Calculated properties

Ta1 W1 (#65) by PET-OMat-S (machine-learned potential) (remark: without LO-TO splitting) => maximum zone-center phonon frequency (no LO-TO splitting) 185 cm^-1